Computed values

GGA-PBEsol gives the (112̄0) face of trigonal PdAs₂O₆ (palladium metaarsenate) (P3̄1m) (7.3 Å thick) an electron affinity of 6.44 eV.
WC predicts that a rhombohedral Ga₆PdPtBa₂(112̄0) slab (R3̄m) (6.5 Å thick) has an average DOS within approximately ±0.2 eV of the Fermi level of 0.577 states/eV per atom.
MACE-MPA-0 (machine-learned potential) gives orthorhombic Co₃Mn₂Ta (Cmmm) (remark: without LO-TO splitting) a top zone-centre optical mode of 256 cm⁻¹.
HSE06 hybrid DFT gives a tetragonal AuScBa(1 0 0) slab (P4/nmm) (9.6 Å thick) a calculated Eg of 0.00 eV.
r2SCAN meta-GGA gives C substituting for O in La9Al3O2 (P-3m1) (1 in 4) a length of lattice vector a of 7.161 Å, a c-axis lattice parameter of 8.812 Å, an average bond length at the dopant site (6 nearest neighbors) of 2.537 Å and a per-atom volume change ΔV/V0 of 1.171 %.
SevenNet-0 (machine-learned potential) predicts that a neutral Fe vacancy in Mn3FeSi4 (R3) (32-atom cell, from the pure elements) has an E_form of 1.45 eV.
GGA-PBEsol gives a neutral Ru vacancy (4-fold site) in cubic Ru₇Lu₄Ge₆ (Im3̄m) (relative to the pure elements, supercell of 34 atoms) an E_form of 1.46 eV.
HSE06 hybrid DFT gives a monoclinic Ag₅Pd₂La₄(0 0 1) slab (P2/m) (8.9 Å thick) a vacuum work function of 3.66 eV.
r2SCAN+D3(BJ) predicts that the (001) surface of Mg5TiIr6 (Immm) (13.0 Å film) (remark: doubtful: it includes the strain energy of another functional's geometry) has a surface energy of 2.27 J/m2.
EAM (force field) predicts that tetragonal Mo₂Ti (I4/mmm) has an elastic constant C44 of 103.5 GPa, a polycrystalline Poisson's ratio ν (Hill average) of 0.294, a polycrystalline longitudinal sound velocity of 6.320 km s⁻¹, a transverse elastic wave velocity in the polycrystal of 3.413 km s⁻¹ and a Debye temperature derived from elastic moduli of 449.3 K.
r2SCAN meta-GGA gives B11 AgTi (P4/nmm) an average DOS within approximately ±0.4 eV of the Fermi level of 0.514 states/eV per atom.
HSE06 hybrid DFT predicts that a monoclinic AgRbO₂(1 0 0) slab (C2/c) (16.3 Å thick) has a mean nearest-neighbor separation of 2.195 Å, a slab thickness between the outermost nuclei of 15.40 Å and a smallest interatomic separation of 1.975 Å.
GGA-PBEsol predicts that the (11-20) surface of Sc3HfC2S2 (P3m1) (5.1 Å film) (remark: doubtful) has an average DOS within approximately ±0.2 eV of the Fermi level of 0.435 states/eV per atom.
PET-OMAD-S (machine-learned potential) gives a tetragonal Pt₅TiMg₄(1 1 0) slab (P4/mmm) (6.2 Å thick) a surface energy of 1.53 J/m2.
rMS-RPBEl predicts that the (100) surface of HfCuSiAs (P4/nmm) (5.4 Å film) has an average DOS within approximately ±0.2 eV of the Fermi level of 0.682 states/eV per atom.
HSE06 hybrid DFT predicts that a tetragonal NbNiGe₂(1 0 1) slab (P4/nmm) (10.1 Å thick) (remark: doubtful) has a vacuum work function of 4.85 eV.